At the DFT-PBEsol level, Mg2HgIn2Pb (Pm) shows a shortest distance from In to its first shell of neighbours of 3.111 Å and a longest distance from In to its first shell of neighbours of 3.757 Å.